We ran SevenNet-0 (machine-learned potential) on orthorhombic BeHg3Te2S2 (Cmm2, No. 35) (remark: doubtful: the cell and its end members may not have kept one structure) and found that its energy of mixing from BeHg3Te4 and BeHg3S4 in the P-43m structure is 16.22 meV/atom.